Crystal, Case, Functional, Remark, Energy of mixing from Pt3S2Se4 and Pt3S2Te4 as such sheets [meV/atom]
Pt3S2TeSe3, free-standing 2D crystal, AM05, doubtful: it includes the strain energy of another functional's geometry, 4.707